Calculated properties

With HISS, we obtain for ordered InP₀.₂As₀.₄Sb₀.₄ (C2/m) a calculated Eg of 0.00 eV.
With r2SCAN+rVV10, we obtain for ScGe₂GaSe₅ (P3m1) an electronic DOS in a window of about ±0.2 eV centered on the Fermi energy of 0.315 states/eV per atom.
With DFT-HSE06, we obtain for PbSi₂CGe₂ (P3m1) (biaxially strained by +1% in the (112̄0) plane) a total energy per atom referenced to zero strain of 2.484 meV per atom and an average in-plane normal stress (+ tensile, − compressive) of 1.941 GPa.
Calculations on V4Si3Ge (R3) with DFT-HSE06 yield a min. optical phonon freq. at Γ (imag. as negative) of 139.8 cm⁻¹.
Calculations on Ti₂CuAl (Amm2) (cell parameters taken from Sc₂CuAl) with DFT-HSE06 yield a calculated Eg of 0.00 eV.
Calculations on SrYPtGa (Amm2) (cell parameters taken from CaYPtGa) with DFT (LDA) (remark: doubtful: it relaxed to a cell whose proportions differ from the given one's by over 8%) yield an electronic DOS in a window of about ±0.2 eV centered on the Fermi energy of 0.787 states/eV per atom and a Fermi velocity averaged over the Fermi surface of 3.292 10⁵ m/s.
Calculations on IrAsTe (Pmn2₁) (biaxially strained by +1% in the (100) plane) with SevenNet-0 (machine-learned potential) yield an atomic volume of 21.3 Å3/atom.
With DFT (LDA), we obtain for SrRhO6I (P312) an average electronic part of the relative permittivity of 5.157, an orientationally averaged refractive index in the long-wavelength limit of 2.271 and a ne − no of -0.644.